Within DFT (r2SCAN), an In atom (bonded to 6 O; to 5 O without the defect; 2.67 Å from the defect) at interstitial H (charge -1; as a hydroxyl; nearest metals Ga at 2.4 Å, Zn at 2.6 Å, Ga at 2.6 Å, In at 2.7 Å and In at 2.9 Å) in a-InGaZnO₄ (cooling rate 3 K/ps) (remark: not checked against measurements; a learned potential made the glass; metals trap two of the electrons, and in HSE06 such forms are almost never as stable as charge +1; includes a lasting rearrangement of the glass; without the cell's charged background, about 0.2 eV higher per unit of positive charge; with the core hole its sign may differ) is found to have an initial-state chemical shift of the In 1s binding energy from its mean in the defect-free film of -0.26 eV and an In 1s binding energy shift in the initial-state approximation, relative to the same atom without the defect of -0.29 eV.